Calculated properties

Task: estimate the r2SCAN meta-GGA result for substitutional In on Cu sites at the (112)[1-10] symmetric tilt grain boundary of θ-phase CuAl₂ (solute on the roomiest Cu site, 0.83 nm² of boundary per solute atom) (remark: not checked against measurements).
Answer: segregation energy from a substitutional site in bulk CuAl2 (negative if bound) -0.54 eV